{"compound": "P21/c ZrO₂ with 6.25% of the cations replaced by Eu, charge-balanced by O vacancies at 1.56% site concentration", "system": "no applied stress, one SQS realization with cell contents Zr₃₀Eu₂O₆₃", "method": "HSE06 on r2SCAN+rVV10 geometries", "remark": "not checked against measurements", "energy above the polar orthorhombic phase (Pca2_1) [meV per formula unit]": -50.9}
{"compound": "Hf₀.₅Zr₀.₅O₂:Al,Cl (Pbcn, Al cation fraction 6.25%, Cl anion fraction 3.12%)", "system": "no applied stress, one SQS realization with cell contents Hf₁₅Zr₁₅Al₂O₆₂Cl₂", "method": "r2SCAN+rVV10", "remark": "not checked against measurements", "energy above the polar orthorhombic phase (Pca2_1) [meV per formula unit]": 38.8}
{"compound": "(Sr, W)-codoped t-Hf₀.₅Zr₀.₅O₂ (P42/nmc) with dopants on 3.12% and 3.12% of cation sites, respectively", "system": "no applied stress, one SQS realization with cell contents Hf₁₅Zr₁₅SrWO₆₄", "method": "HSE06 on r2SCAN+rVV10 geometries", "remark": "the same calculation in r2SCAN+rVV10 missed its lab check", "energy above the polar orthorhombic phase (Pca2_1) [meV per formula unit]": 30.2}
{"compound": "sub-stoichiometric tetragonal Hf₀.₇₅Zr₀.₂₅O₂ (P42/nmc) with 6.25% uncompensated vacancies on O sites", "system": "no applied stress, one SQS realization with cell contents Hf₂₄Zr₈O₆₀", "method": "HSE06 on r2SCAN+rVV10 geometries", "remark": "the same calculation in r2SCAN+rVV10 missed its lab check", "energy above the polar orthorhombic phase (Pca2_1) [meV per formula unit]": 47.0}
{"compound": "ZrO₂:Y,Cl (Pbcn, Y cation fraction 6.25%, Cl anion fraction 3.12%)", "system": "no applied stress, one SQS realization with cell contents Zr₃₀Y₂O₆₂Cl₂", "method": "DFT-PBEsol", "remark": "not checked against measurements", "energy above the polar orthorhombic phase (Pca2_1) [meV per formula unit]": 79.3}
{"compound": "HfO₂ in the antipolar Pbca structure, dual-substituted on the cation sublattice with 9.38% Y and 9.38% V", "system": "no applied stress, one SQS realization with cell contents Hf₂₆Y₃V₃O₆₄", "method": "HSE06 on r2SCAN+rVV10 geometries", "remark": "not checked against measurements", "energy above the polar orthorhombic phase (Pca2_1) [meV per formula unit]": 38.8}
{"compound": "(Sr, Ta) co-doped monoclinic Hf₀.₅Zr₀.₅O₂ (P21/c) with 6.25% Sr and 12.5% Ta on the cation sites", "system": "no applied stress, one SQS realization with cell contents Hf₁₃Zr₁₃Ta₄Sr₂O₆₄", "method": "r2SCAN+rVV10", "remark": "not checked against measurements", "energy above the polar orthorhombic phase (Pca2_1) [meV per formula unit]": -48.5}
{"compound": "antipolar Pbca Hf₀.₅Zr₀.₅O₂ co-doped with 6.25% La and 3.12% Ce on the cation sublattice and charge-compensated by 1.56% vacancies on the O sublattice", "system": "no applied stress, one SQS realization with cell contents Zr₁₅Hf₁₄La₂CeO₆₃", "method": "HSE06 on r2SCAN+rVV10 geometries", "remark": "not checked against measurements", "energy above the polar orthorhombic phase (Pca2_1) [meV per formula unit]": -1.9}